Simulation summary

crystal	symmetry	case	theory	solar absorption efficiency of a flat surface [%]	light transmittance τv of a layer of thickness 10 nm under daylight illumination [%]	bandwidth of hyperbolic dispersion [eV]	reflectivity difference ΔR between polarisations at λ = 633 nm [points]
SrSbSeF	C2/m	wavelength: 633, thickness: 10	r²SCAN	50	76	1.01	48